Calculated properties

At the LDA level, monoclinic C2As2F12N2Te4 [P2_1/c, monoclinic] (under an applied pressure of 3 GPa) (remark: doubtful) shows a hole conductivity effective mass (directional harmonic mean) of 2.173 m0.

At the LDA level, hexagonal Ga4TeSe3 [P6_3mc, hexagonal] (+0.5% [1-100] uniaxial strain) shows a hole conductivity effective mass (directional harmonic mean) of 0.111 m0, a strain energy of 0.166 meV atom⁻¹ and a longitudinal stress in uniaxial tension (+) or compression (−) of 0.413 GPa.

According to PBEsol, Cd5OTe4 [I-4m2] (-2.4% uniaxial strain along [001]) has a hole conductivity effective mass (directional harmonic mean) of 0.762 m0, a strain energy of 1.307 meV atom⁻¹ and a longitudinal stress in uniaxial tension (+) or compression (−) of -0.584 GPa.

According to r²SCAN, tetragonal CrGd2O6 [I-42m, tetragonal] (remark: doubtful) has a hole conductivity effective mass (directional harmonic mean) of 2.240 m0.

At the rev-vdW-DF2 level, triclinic PdHf2S6 [P-1, triclinic] (remark: doubtful: two programs disagree under rev-vdW-DF2) shows a hole conductivity effective mass (directional harmonic mean) of 1.075 m0.

At the LDA level, monoclinic As2Se3 [C2/m, monoclinic] (under an applied pressure of 4.5 GPa) shows a hole conductivity effective mass (directional harmonic mean) of 0.167 m0.

According to LAK, monoclinic VNbO5 [Cc, monoclinic] (+1% [010] uniaxial strain) has a hole conductivity effective mass (directional harmonic mean) of 2.483 m0.

According to LDA, tetragonal CdAgPS4 [I-4, tetragonal] (same cell size and shape as NaCdPS4) has a hole conductivity effective mass (directional harmonic mean) of 0.986 m0.

According to TASK, triclinic C14H10N4 [P-1, triclinic] (remark: doubtful) has a hole conductivity effective mass (directional harmonic mean) of 2.445 m0.

According to HLE16, BaCaZnS3 [Cmcm] has a hole conductivity effective mass (directional harmonic mean) of 0.994 m0.

At the PBEsol level, trigonal PtCdF6 [P-31c, trigonal] (same cell size and shape as ZnPtF6) (remark: doubtful) shows a hole conductivity effective mass (directional harmonic mean) of 4.966 m0.

At the r²SCAN level, B2 MgO (under an applied pressure of 4 GPa) shows a hole conductivity effective mass (directional harmonic mean) of 1.097 m0.